DFT results

Crystal, System, Theory, Remark, "Energy of the transition state less that on the clean surface, both relative to the gas [eV]"
reaction Ir(C2H4)2(acac)* → Ir(C2H4)(acac)* + C2H4* on Ir(211) precovered with 1.6 acac per nm², "1.82 nm² cell, acac: acetylacetonate", rev-vdW-DF2, "this method missed its lab check on clean surfaces' barriers; the layer has a lower arrangement that the search missed; the barrier may be too high, as the path starts above the reactants' lowest state; the layer rearranges into a higher form than its reference, and a lower one may exist; the search may have missed a lower arrangement of the layer; DFT didn't follow the whole path; the clean surface's value is doubtful", 1.28
dissociation of adsorbed (CH3)2NNH2 into adsorbed CH3N(CH2)NH2 and H on Mo(110) with 1.7 preadsorbed ethylbenzene molecules per nm², "1.75 nm² cell, PhEt: ethylbenzene", r2SCAN+rVV10//rev-vdW-DF2, the same calculation in rev-vdW-DF2 missed its lab check on clean surfaces' barriers; the search may have missed a lower arrangement of the layer; the clean surface's cell may differ in width, 0.37
reaction Ru(C6H6)(tmm)* → Ru(tmm)* + C6H6* on Ru(0001) precovered with 7.5 CO per nm², "1.59 nm² cell, tmm: trimethylenemethane", optB88-vdW//rev-vdW-DF2, the same calculation in rev-vdW-DF2 missed its lab check on clean surfaces' barriers; the clean surface's value is doubtful; DFT didn't follow the whole path, -0.18
the reaction Cu(hfac)(vtms)* → Cu(vtms)* + hfac* on Al-terminated θ-CuAl2(001) precovered with 1.6 hfac per nm², "1.83 nm² cell, hfac: hexafluoroacetylacetonate, vtms: vinyltrimethylsilane, SiC5H12", r2SCAN+rVV10//rev-vdW-DF2, "the same calculation in rev-vdW-DF2 missed its lab check on clean surfaces' barriers; the layer rearranges into a higher form than its reference, and a lower one may exist; it binds differently on the clean surface", 1.52
SiH3CH3(ads) → CH3(ads) + SiH3(ads) on Si-terminated MoSi2(112) (tetragonal phase) precovered with 4.0×10¹⁴ PF3 per cm², 1.24 nm² of surface per periodic cell, rev-vdW-DF2, "this method missed its lab check on clean surfaces' barriers; the layer has a lower arrangement that the search missed; counts from the reactant's rearranged layer; the top may be too high, as its layer is in a higher form than the reactant's; the search may have missed a lower arrangement of the layer; the clean surface was searched harder than the layer; only an estimate, as no saddle converged; it binds differently on the clean surface", 0.63
the reaction Ru(acac)3* → Ru(acac)2* + acac* on Al-terminated RuAl(100) precovered with 14.9 Al per nm², "1.61 nm² cell, acac: acetylacetonate", r2SCAN+rVV10//rev-vdW-DF2, the same calculation in rev-vdW-DF2 missed its lab check on clean surfaces' barriers; the layer is metastable; the clean surface's value is doubtful; it binds differently on the clean surface, -0.78
the reaction Al(N(CH3)2)3* → Al(N(CH3)2)2* + N(CH3)2* on Al/Ni-terminated NiAl(110) precovered with 4.3 N(CH3)2 per nm², 1.64 nm² cell, optB88-vdW//rev-vdW-DF2, "the same calculation in rev-vdW-DF2 missed its lab check on clean surfaces' barriers; the barrier may be far too high, as the path may not begin at the reactant's lowest pose; the saddle has no imaginary mode on a rigid slab; the layer rearranges into a higher form than its reference, and a lower one may exist; the search may have missed a lower arrangement of the layer; it binds differently on the clean surface", 3.46
dissociation of adsorbed SiHCl3 into adsorbed SiCl3 and H on CO-precovered Co/Si-terminated CoSi(100) (3.4 CO/nm²), 1.17 nm² of surface per periodic cell, r2SCAN+rVV10//rev-vdW-DF2, the same calculation in rev-vdW-DF2 missed its lab check on clean surfaces' barriers; an earlier saddle may be higher; the slab's lower magnetic state isn't used; the clean surface's value is doubtful, 0.17
step CH3CH(CH3)OH* → CH3CH(CH2)OH* + H* on hfac-precovered Rh(111) (1.3 hfac/nm²), "1.57 nm² cell, hfac: hexafluoroacetylacetonate", r2SCAN+rVV10//rev-vdW-DF2, the same calculation in rev-vdW-DF2 missed its lab check on clean surfaces' barriers; the slab's lower magnetic state isn't used; the clean surface's cell may differ in width, -0.60
the reaction H2* → 2 H* on Ni/Si-terminated NiSi(111) precovered with 1.9 (EtCp) per nm², 1.54 nm² cell, r2SCAN+rVV10//rev-vdW-DF2, the same calculation in rev-vdW-DF2 missed its lab check on clean surfaces' barriers; the clean surface's cell may differ in width; it binds differently on the clean surface, 0.09